Computed values

When Pt3Mn4 [R3] (at 10 GPa) is calculated with PBEsol (remark: not the ground state; doubtful: the cells may be in different spin or electronic states, so their differences needn't come from the stated change), the magnetic moment per atom is 0.24 μB/atom.
When MnGe2 [C2/m] is calculated with r2SCAN, the magnetic moment per atom is 0.26 μB/atom.
When LiOsBi2O6 [R3] is calculated with HSE06, the magnetic moment per atom is 0.30 μB/atom.
We ran PBEsol on Ba2NiP2 [I4/mmm] and found that its magnetic moment per atom is 0.17 μB/atom.
When S8 Sn1 V1 W2 [Imm2] is calculated with rev-vdW-DF2, the magnetic moment per atom is 0.09 μB/atom.
When La2 Ni2 O5 [C2/c] (at 6 GPa) is calculated with r2SCAN, the magnetic moment per atom is 0.22 μB/atom.
We ran PBEsol on Au1 Cr2 Se4 [Fd-3m] (spins tetrahedral) and found that its magnetic moment per atom is 0.00 μB/atom.
We ran PBEsol on Co1 Ir3 Mn4 Rh4 Si4 [P-43m] and found that its magnetic moment per atom is 1.21 μB/atom.
When Co1 Ga4 Pd3 Sr2 [P-4m2] is calculated with LDA, the magnetic moment per atom is 0.00 μB/atom.
We ran HSE06 on Ag3 Sc3 Te8 V1 [R-3m] and found that its magnetic moment per atom is 0.12 μB/atom.
When Al1 Co1 Cu1 Ru1 [P4mm] is calculated with PBEsol+SOC, the magnetic moment per atom is 0.39 μB/atom.
When F6 Tl1 U1 [R-3] is calculated with PBEsol+SOC, the magnetic moment per atom is 0.10 μB/atom.
We ran rev-vdW-DF2 on WV2S2Se4 [P3m1] (spins ferromagnetic) and found that its magnetic moment per atom is 0.19 μB/atom.
When Co1 Ni6 W1 [Fmmm] is calculated with HISS, the magnetic moment per atom is 0.87 μB/atom.
We ran PBEsol on Hf1 S4 V1 [I-4] and found that its magnetic moment per atom is 0.17 μB/atom.
We ran HSE06 on Mn1 Mo2 [I4/mmm] (on the lattice of Nb2Mn) and found that its magnetic moment per atom is 0.99 μB/atom.